DFT results

| Formula | Symmetry | Functional | Calculated minimum direct band gap [eV] | Calculated band gap including spin-orbit coupling [eV] |
|---|---|---|---|---|
| Ba2OSe | #31 | DFT-HSE06 | 2.90 | 2.87 |